First-principles data

formula & symmetry & case & method & result \\
\hline
Mg5SiSb2 & I-4m2, no. 119 & - & diffusion Monte Carlo on cohesion (with LDA's fixed nodes) & DMC atomization energy per atom 2.58 eV atom⁻¹ \\
CsRbCu4F12 & I-4m2 & (101) surface & r²SCAN+rVV10 & γ_surf 0.5 J/m2 \\
V2ZnSn2 & Pcc2, no. 27 & - & r²SCAN & total magnetic moment per atom 0.0 μB per atom \\
CaCr2Se4 & Fd-3m, no. 227 & - & r²SCAN+rVV10 & compression modulus 66 GPa \\